PBE0-D3(BJ)//ωB97X-D3(BJ) run on electron-impact ion-pair formation from gas-phase Fe(CO)(NO) producing Fe(NO)⁻ and CO⁺ (remark: not checked against measurements) finished: 0 K thermochemical limit for the reaction = 14.26 eV
rev-vdW-DF2 run on Ni(CH3NC(CH3)NCH2)* → Ni* + CH3NC(CH3)NCH2* on NiAl(110) (mixed Al/Ni termination) (remark: this method puts whole depositions too far uphill) finished: ΔE_rxn (species adsorbed separately) = 0.08 eV